Calculated properties

(100) NaRbO surface [P4/nmm], 4.0 Å film by HSE06 => electron affinity 0.93 eV
iron(III) vanadate [I$\bar{4}$m2], Fe$_{V}^{×}$ defect, 24-atom cell by PBEsol => net spin moment of the cell 2.998 μB, largest spin moment on one atom 3.350 μB
In$_{2}$RhIr [Fm$\bar{3}$m], Co$_{Ir}$ defect, 1 in 8 by r2SCAN (remark: doubtful) => net spin moment of the cell 1.154 μB
Sn$_{2}$SiGe$_{3}$ [I$\bar{4}$m2], v$_{Ge}^{×}$ defect (next to 4 Sn), 30-atom cell, from the pure elements by HSE06 (remark: doubtful: it includes the strain energy of another functional's geometry) => formation energy 1.62 eV
NbLa$_{2}$NaO$_{6}$ [R3] by PBEsol => lattice constant a 5.825 Å, lattice constant c 14.32 Å
(10$\bar{1}$0) Sn$_{6}$CuAu$_{2}$Ni$_{3}$ surface [P$\bar{3}$1m], 18.3 Å film by r²SCAN+rVV10 => density of states within about 0.2 eV of the Fermi level 0.500 states/eV per atom
TaW4Mo [P21/m], (001) surface, 15.5 Å film by r2SCAN => surface energy 3.42 J/m2
MgHg2Te3 [Imm2], (010) surface, 13.8 Å film by HSE06 => calculated band gap 1.55 eV